## C3H3BrN2O3 (space group P21/m)
rVV10 results
calculated band gap Eg: 2.87 eV

## HfPt6Ge4 (space group P-6m2)
vdW-DF2 results
electronic density of states near the Fermi level (within about 0.4 eV): 0.484 states/eV per atom